Ta2Co2GaSb (No. 122); r2SCAN; rms thermal displacement of Sb atoms parallel to c at 298 K: 0.058 angstrom; root-mean-square displacement of antimony perpendicular to the c axis at 298 K: 0.055 angstrom
TlSbO2 (No. 15); r2SCAN+rVV10 (remark: without LO-TO splitting); top zone-centre optical mode: 606 cm⁻¹